r²SCAN gives tetragonal VMnFe$_{6}$ (space group P4/mmm, #123) a density of 7.54 g/cm³, an energy above competing phases of 70 meV/atom, a cohesive energy of 4.49 eV/atom and a states at Fermi level of 0.68 per eV per atom. r²SCAN gives rock-salt LuS (space group Fm-3m) a density of 8.86 g/cm³, an energy above competing phases of -13 meV/atom, a cohesive energy of 5.68 eV/atom and a states at Fermi level of 0.41 per eV per atom.